DFT results

DFT-r2SCAN gives La2 Rh3 Ru1 (space group P63/mmc) a L* value of 82, a CIELAB a* of 1, a colour coordinate b* of -1 and a CIELAB chroma C* of 2.
DFT-r2SCAN predicts that Y2Ag4Zn3 (space group Fmmm) has a L* value of 78, a CIELAB a* of 5, a colour coordinate b* of -1 and a CIELAB chroma C* of 5.
DFT-r2SCAN predicts that Au1 Ga4 Sr1 (space group Cmcm) has a L* value of 87, a CIELAB a* of -1, a colour coordinate b* of 3 and a CIELAB chroma C* of 3.
DFT-r2SCAN predicts that Ag1 Sn1 Yb1 (space group P-6m2) has a L* value of 80, a CIELAB a* of -4, a colour coordinate b* of 0.00 and a CIELAB chroma C* of 4.